Calculated properties

[r²SCAN+rVV10] 1T'-MoTe₂(001)/rhombohedral YOF(01-12) junction: shortest distance across the interface = 3.23 Å, interface dipole potential = -0.05 eV
[r²SCAN] a-SiO₂ with an Ir₃Ti metal gate (remark: a learned potential made the glass): effective gate work function φm,eff = 4.445 eV, vacuum work function of the separated metal slab = 4.352 eV, work of separation W_sep without relaxation = 1.141 J/m²
[r²SCAN+rVV10] cubic CoSi(100)/cubic Lu₂O₃(100) junction (remark: this method failed a lab check: work of separation): ideal work of separation = 1.51 J/m²
[r²SCAN+rVV10 with HSE06 band edges] α-Li₃N(10-10)/tetragonal ZrO₂(100) heterojunction: hole barrier from the film into the substrate = 2.19 eV, electron barrier from the substrate into the film = -1.50 eV
[r²SCAN+rVV10 with HSE06 band edges] anti-ThCr2Si2-type Gd₂BiO₂(001)/orthorhombic BaNb₂O₆(021) contact (remark: this method failed a lab check: a barrier's change between two metals on one substrate; 4f levels left out): Ec − EF at the interface = 0.30 eV, EF − Ev at the interface = 4.04 eV
[r²SCAN+rVV10] Sn(100)/LiNbO₃(11−20) (remark: this method failed a lab check: a work of adhesion's change between two substrates): ideal work of separation = 0.37 J/m², metal–substrate work of adhesion Wa (not exceeding 2σ_metal) = 0.37 J/m², equilibrium contact angle = 112 degrees
[r²SCAN+rVV10 with HSE06 band edges] 1L-PbI₂/1L-ZrS₂ (remark: this method failed a lab check: barrier for holes): hole barrier from the bottom layer into the top layer = -0.206 eV
[r²SCAN] F in an interstitial site at the interface between NiSi₂(001) and the Si(001) substrate, sheet concentration of 1.69×10¹⁴ atoms/cm² (remark: another sort of site lies lower; an idealized interface; this method failed its lab check): segregation energy from bulk Si = -1.08 eV, dopant energy at the interface relative to that in bulk NiSi₂ = -2.34 eV, relative solute energy in bulk NiSi₂ (solute in bulk Si taken as zero) = 1.26 eV, ΔΦBn (doped − undoped) = 0.18 eV
[r²SCAN+rVV10] hexagonal Pd₂Si(11-21)/palmierite-type Sr₃V₂O₈(0001) junction (remark: this method failed a lab check: work of separation): ideal work of separation = 0.96 J/m²
[r²SCAN+rVV10 with HSE06 band edges] ZrS3 on SnS2: electron barrier from the bottom layer into the top layer = 0.287 eV
[r²SCAN+rVV10] tetragonal Ni₃P(110)/tetragonal ThOS(001) junction: shortest distance across the interface = 2.14 Å, interface dipole potential = -0.04 eV
[r²SCAN] YGa₂/O-terminated diamond(001) Schottky contact: γ_int = -3.94 J/m²
[dielectric-dependent PBE0] amorphous Dy1O1.09N0.27 on GaN (remark: a learned potential made the glass; 4f levels left out): computed band gap of the dielectric = 3.726 eV
[r²SCAN+rVV10] Cmcm TaB(010) on C2/m As2Te3(100): shortest distance across the interface = 2.31 Å, interface dipole potential = 0.07 eV
[r²SCAN+rVV10] cubic LaCd(100)/cubic PbSe(100) junction (remark: this method failed a lab check: work of separation): ideal work of separation = 1.68 J/m²
[r²SCAN+rVV10] rhombohedral KLaTe₂(10-14)/γ-AgI(110) junction: ideal work of separation = 0.46 J/m², shortest distance across the interface = 2.73 Å, interface dipole potential = -1.03 eV
[r²SCAN+rVV10] bcc Ta(110)/rhombohedral CuInO₂(01-12) junction: shortest distance across the interface = 2.04 Å, interface dipole potential = 0.83 eV
[r²SCAN] substitutional Fe on the Ga site at the Pt(110)/β-Ga₂O₃(100) interface, sheet concentration of 1.89×10¹⁴ atoms/cm² (remark: a nearly equal site gives another shift; an idealized interface; this method failed its lab check on Si and Ge): electron Schottky barrier height = 0.72 eV, hole barrier height = 2.30 eV
[r²SCAN with HSE06 band edges] NiSi2 on β-Ga2O3(100) (remark: this method failed its lab check): Ec − EF at the interface = 0.39 eV, EF − Ev at the interface = 3.80 eV
[r²SCAN+rVV10] In(101)/TiN(001): ideal work of separation = 1.04 J/m², metal–substrate work of adhesion Wa (not exceeding 2σ_metal) = 1.03 J/m², equilibrium contact angle = 0 degrees, interfacial spacing d = 2.95 Å
[r²SCAN+rVV10] tetragonal MgF₂(100)/SnSe(100) [Pnma] junction: ideal work of separation = 0.23 J/m², shortest distance across the interface = 2.99 Å, interface dipole potential = -0.15 eV
[r²SCAN+rVV10 with HSE06 band edges] AlB2-type YSi₂(10-10)/orthorhombic InGaN₂(100) [wurtzite (11-20)] contact (remark: this method failed a lab check: a barrier's change between two metals on one substrate): Ec − EF at the interface = -0.22 eV, EF − Ev at the interface = 1.82 eV
[r²SCAN+rVV10 with HSE06 band edges] orthorhombic YAlO₃(100)/cubic Lu₂O₃(110) heterojunction: hole barrier from the film into the substrate = -0.74 eV, electron barrier from the substrate into the film = 0.90 eV
[r²SCAN+rVV10] I4/mmm In(101) on Cccm SrGa2Te4(010) (remark: this method failed a lab check: work of separation): ideal work of separation = 0.43 J/m²